1. calcium- and titanium-codoped wurtzite AlN, with 8.33% and 8.33% of cation sites occupied, respectively, stress-free, one quasi-random Al40Ca4Ti4N48 cell: LDA (remark: not checked against measurements) a-axis lattice parameter 3.162 Å, cell length c 4.976 Å
2. Se_int inside the layer in free-standing InSe monolayer: HSE06 (remark: not checked against measurements) formation energy in the neutral charge state (μ_Se from bulk Se) 0.07 eV, formation energy of the neutral defect under In-rich conditions 1.36 eV, formation energy of the neutral defect under Se-rich conditions 0.07 eV
3. the reaction CCHCHCHCHCC* + O* → CCCHCHCHCC* + OH* on Mo(110): RPBE//rev-vdW-DF2 barrier height from the separately adsorbed reactants 2.09 eV
4. Ir(111) with 1.0×10¹⁴ F/cm² on its terrace, etch step *IrF3 + *F → IrF4(g) (the Ir is an adatom, and takes F from the terrace), 1.02 nm² cell: transition-state theory on r2SCAN+rVV10 (remark: not checked against measurements; a higher saddle may lie on the way; a structure isn't fully relaxed; the products lie above the transition state) log10 k for crossing the barrier at 25 °C (k in s⁻¹) -0.7, log10 k for crossing the barrier at 250 °C (k in s⁻¹) 4.9, log10 k for crossing the barrier at 600 °C (k in s⁻¹) 8.0
5. (100) surface of δ-ZnCl2, reaction Zn* + 2 Cl* + 2 HCOOH(g) → Zn vacancy + Zn(HCOO)2(g) + 2 HCl(g) at a top Zn atom (originally bonded to 4 Cl), 1.82 nm² cell: RPBE//r2SCAN+rVV10 (remark: r2SCAN+rVV10 missed its lab check on which materials etch) overall reaction energy per atom removed 2.22 eV
6. thermal Ru ALD (Ru(cymene)(CHD) + O2) on Ru(0001), doses: 10 Pa for 2 s then 100 Pa for 10 s, with 5 s purges, chd: 1,3-cyclohexadiene, cymene: p-cymene: a mean-field microkinetic model on r2SCAN+rVV10//rev-vdW-DF2 (worse than guessing on published processes) (remark: this model missed its lab check; the model has no sink for the precursor's carbon, so any that stays limits growth; self-limited growth, with solid RuO2 favoured) net growth per cycle (GPC) of Ru at 300 °C 1.9 atoms/nm²
7. (10-10)-plane 180° domain wall of wz-GaN, the zigzag inversion boundary IDB*, at +1% biaxial strain across the polar axis: HSE06 on r2SCAN+rVV10 geometries (remark: not checked against measurements; small changes of the gap are unreliable) calculated VBM–CBM gap (of a single domain, on the supercell's k-mesh) 3.10 eV, calculated VBM–CBM gap (with the walls, on the supercell's k-mesh) 3.07 eV, valence-band edge shift with respect to the single domain 0.05 eV, conduction band minimum relative to that of a single domain 0.02 eV
8. gas-phase CH2(SiCl3)2 fragmentation yielding SiCl3CH2 and SiCl3, parent molecule: bis(trichlorosilyl)methane: PBE0-D3(BJ)//ωB97X-D3(BJ) (remark: not checked against measurements) bond dissociation energy (BDE) at 0 K 3.81 eV
9. V_O near the orthorhombic Hf0.5Zr0.5O2(100)/amorphous SiO2 interface, 0.7 Å into the orthorhombic Hf0.5Zr0.5O2 from interface 1, total charge +2, reaction: H in the O vacancy + H on a nearby anion → the vacancy + H2: HISS (remark: one path at one site in one model; not checked against measurements) ETS − EIS 1.26 eV, activation energy of the reverse reaction 0.30 eV, energy of the final state relative to the initial state 0.96 eV
10. H-terminated Si0.5Ge0.5(100)-(2×1) (one H per dimer atom), reacted InMe3 (split into CH3In (on Ge) and 2 × CH3 (on Si)), coverage 0.82 per nm²: r2SCAN on r2SCAN+rVV10 geometries (remark: one random arrangement of the alloy; other products may be lower) adsorption-induced vacuum level shift ΔE_vac (relative to the surface without adsorbate) -0.46 eV
11. Si(100)-(2×1) with two H per dimer, one on each dimer atom, reaction GeCl4 → GeCl3* + Cl* (opening one of the surface's Si-Si bonds), 1.18 nm² cell, gas at 10 Pa: transition-state theory on optB88-vdW//r2SCAN+rVV10 (remark: r2SCAN+rVV10 missed its lab check on sticking probabilities; from a constrained structure, not a true saddle; with estimated vibrations) log10[k(250 °C)/s⁻¹] for the adsorbed precursor state reacting -1.6
12. amorphous indium gallium zinc oxide with an atomic ratio of In:Ga:Zn = 10:1:1, In atom (bonded to 5 O; 3.60 Å from the defect) at interstitial H (charge -1; as H on metal; nearest metals In at 1.9 Å, In at 2.3 Å, In at 2.9 Å, Ga at 3.1 Å and Ga at 3.4 Å): LAK on r2SCAN geometries (remark: such values missed their lab check, which had only other elements; a learned potential made the glass; usually not the lowest form at this charge) C_Q(¹¹⁵In) 244 MHz
13. Zr(OiPr)4 adsorbed on α-cristobalite SiO2(101) with 4.9 single silanols per nm², coverage 0.61 per nm², intact: RPBE-D3//r2SCAN+rVV10 (remark: the same calculation in r2SCAN+rVV10 missed its lab check; counts from the monomer, though the vapour can be largely dimers; at best metastable, as a reacted form is lower in r2SCAN+rVV10) ΔE_ads (negative means binding) -1.37 eV
14. an isolated pair of neutral O and Rh atoms, lowest electronic state found, spin-unrestricted: scalar-relativistic r2SCAN net number of unpaired spins at a separation of 1 Å 1, net number of unpaired spins at a separation of 1.1 Å 3, net number of unpaired spins at a separation of 1.2 Å 3, net number of unpaired spins at a separation of 1.3 Å 3, net number of unpaired spins at a separation of 1.4 Å 3, net number of unpaired spins at a separation of 1.5 Å 3
15. glassy InGaZnO4, Zn atom (bonded to 4 O; 3.34 Å from the defect) at interstitial H (charge -1; as a hydroxyl; nearest metals Ga at 2.4 Å, Zn at 2.6 Å, In at 2.8 Å, Ga at 3.1 Å and Zn at 3.3 Å): r²SCAN (remark: not checked against measurements; a learned potential made the glass; metals trap two of the electrons, and in HSE06 such forms are almost never as stable as charge +1; includes a lasting rearrangement of the glass; without the cell's charged background, about 0.2 eV higher per unit of positive charge; with the core hole its sign may differ) Zn 1s XPS binding energy shift (initial-state approximation) referenced to the mean of all Zn sites in the defect-free film 0.32 eV, initial-state Zn 1s core-level binding energy shift relative to the same atom in the defect-free structure 0.00 eV
16. diamond-cubic Ge [Fd-3m], Be on Ge's site, charge -2, no free-carrier scattering, 1e20 defects/cm³: r2SCAN + T-matrix and Boltzmann transport (remark: this method missed its lab check on dopants that give free carriers) defect contribution to the mean phonon scattering rate at 0.5 THz 0.018 ns⁻¹, defect contribution to the mean phonon scattering rate at 1 THz 0.30 ns⁻¹, defect contribution to the mean phonon scattering rate at 1.5 THz 1.8 ns⁻¹, defect contribution to the mean phonon scattering rate at 2 THz 8.5 ns⁻¹, defect contribution to the mean phonon scattering rate at 3 THz 40 ns⁻¹, defect contribution to the mean phonon scattering rate at 4 THz 48 ns⁻¹
17. AlHCl2 on the (111) surface of rhodium: rev-vdW-DF2 minimum adsorbate–surface Al–Rh distance 2.44 Å, minimum adsorbate–surface Cl–Rh distance 2.46 Å, minimum adsorbate–surface H–Rh distance 1.62 Å, r_max(Al–Cl), adsorbate-internal bonds 2.25 Å, Al–H bond distance in the adsorbate 2.02 Å
18. the reaction SiH3N(CH3)2* → SiH2N(CH3)2* + H* on Si-terminated tetragonal WSi2(112): rev-vdW-DF2 (remark: the saddle has no imaginary mode on a rigid slab) d(Si–H) at the transition state for the bond being cleaved 1.71 Å, net charge on the adsorbate at the saddle point (Bader partitioning) -0.53 e, zero-point vibrational energy correction to the forward reaction barrier -0.09 eV
19. gaseous GaBr3(NHMe2): PBE0-D3(BJ) molecular dipole 6.31 D, HOMO eigenvalue -7.87 eV, calculated E_gap (HOMO-LUMO) 6.79 eV, zero-point energy (ZPE) 260.5 kJ/mol, standard-state entropy at 298 K 460 J/(mol K), ω of the strongest IR band (harmonic) 315 cm-1
20. surface-hydroxylated α-Al2O3(0001) with both non-bridging (5.1 nm⁻²) and bridging (5.1 nm⁻²) OH, band of the Al-O stretch of OH bonded to Al (mixed with the motion of the slab's own bonds; 7 modes per cell), 1.4 nm² cell: r2SCAN+rVV10 (remark: such values missed their lab check in r2SCAN+rVV10) harmonic frequency ω of the band's lowest-frequency mode 853 cm-1, highest harmonic frequency in the band 877 cm-1
21. β-Ga2O3 (C2/m) with 4.17% Mo occupancy of the Ga sublattice (N_Mo = 1.6×10²¹ cm⁻³), periodic array of neutral dopants, site beside 6 O, at the undoped r2SCAN lattice, no spin-orbit coupling: LAK on r2SCAN geometries (remark: not checked against measurements) calculated mean energy of the lowest majority-spin impurity band in the gap (above the valence band edge) 2.24 eV, calculated bottom of the lowest majority-spin impurity band in the gap (above the valence band edge) 2.20 eV, calculated top of the lowest majority-spin impurity band in the gap (above the valence band edge) 2.26 eV, filling fraction of the lowest in-gap impurity band in the majority spin channel 100 %, share on Mo of the lowest majority-spin impurity band in the gap 82 %, share on Mo's neighbors of the lowest majority-spin impurity band in the gap 9 %
22. gaseous CF2I2, name: difluorodiiodomethane: B2GP-PLYP-D3(BJ)//ωB97X-D3(BJ) (remark: not checked against measurements) adiabatic ionization potential with rearrangement of the cation 9.44 eV, electron affinity (vertical) 0.69 eV, EA_adiab 1.69 eV, negative-ion vertical detachment energy 2.63 eV
23. amorphous In-Ga-Zn oxide (In:Ga:Zn = 2:2:1), In atom (bonded to 5 O and 1 H; to 6 O without the defect; 2.06 Å from the defect) at interstitial H (charge -1; as H on metal; nearest metals In at 1.8 Å, In at 2.1 Å, Ga at 3.3 Å, Zn at 3.4 Å and In at 3.6 Å): r²SCAN (remark: such values missed their lab check, which had only other elements; a learned potential made the glass; usually not the lowest form at this charge) C_Q(¹¹⁵In) -136 MHz, quadrupolar asymmetry 0.34
24. TiN [Fm-3m, #225], cleavage along the (311) plane, with a stepped cut in a cell of 5.18 × 5.98 Å at 107°: r2SCAN+rVV10 on r2SCAN geometries (remark: not checked against measurements; r2SCAN probably overstates the clean faces' magnetism) ideal work of separation to form two relaxed surfaces in the most favorable configuration found with r2SCAN 5.57 J/m^2